r2SCAN shifted to the HSE06 gap gives SrSnB2S6 in R-3 a refractive index at 589 nm (across c) of 2.99 and a refractive index at 589 nm (along c) of 2.27. r2SCAN+rVV10 shifted to the HSE06 gap gives alpha-BiBr in C2/m a refractive index at 589 nm (at 6° from a) of 2.99, a refractive index at 589 nm (along b) of 3.31 and a refractive index at 589 nm (nearly perpendicular to the ab plane) of 3.50. r2SCAN shifted to the HSE06 gap gives CaZnP14 in Pnma a refractive index at 589 nm (along a) of 3.42, a refractive index at 589 nm (along b) of 3.58 and a refractive index at 589 nm (along c) of 3.66. r2SCAN shifted to the HSE06 gap gives MnSc3Se6 in R-3 a refractive index at 589 nm (across c) of 2.97 and a refractive index at 589 nm (along c) of 3.21. r2SCAN+rVV10 shifted to the HSE06 gap predicts that CsLaGeS4 in P2_1/m has a refractive index at 589 nm (at 34° from c) of 2.23, a refractive index at 589 nm (along b) of 2.28 and a refractive index at 589 nm (at 15° from a) of 2.32. r2SCAN shifted to the HSE06 gap gives K3LaTe2O9 in P6_3/mmc a refractive index at 589 nm (across c) of 1.76 and a refractive index at 589 nm (along c) of 1.80. r2SCAN+U+rVV10 shifted to the HSE06 gap predicts that SrFe2I8 in C2/m has a refractive index at 589 nm (along b) of 2.32, a refractive index at 589 nm (at 28° from c) of 2.44 and a refractive index at 589 nm (at 33° from a) of 2.74. r2SCAN shifted to the HSE06 gap gives Li2Tl2NpS4 in C2/m a refractive index at 589 nm (at 34° from c) of 2.56, a refractive index at 589 nm (along b) of 2.67 and a refractive index at 589 nm (at 55° from a) of 2.72. r2SCAN+rVV10 shifted to the HSE06 gap predicts that PtP2O6F2 in P-3 has a refractive index at 589 nm (across c) of 1.86 and a refractive index at 589 nm (along c) of 1.76. r2SCAN+U shifted to the HSE06 gap gives Mn5(AsO4)3Cl in P6_3/m a refractive index at 589 nm (across c) of 1.89 and a refractive index at 589 nm (along c) of 1.87. r2SCAN+rVV10 shifted to the HSE06 gap predicts that C7H7NO4 in Pna21 has a refractive index at 589 nm (along a) of 1.93, a refractive index at 589 nm (along b) of 2.00 and a refractive index at 589 nm (along c) of 1.65. Measurements on NaOH (orthorhombic, Cmcm) find a refractive index of 1.47 (at 589 nm, middle principal value) and a refractive index of 1.457 (at 589 nm, least principal value). r2SCAN shifted to the HSE06 gap gives NaOH in Pbcm a refractive index at 589 nm (along a) of 1.52, a refractive index at 589 nm (along b) of 1.51 and a refractive index at 589 nm (along c) of 1.50.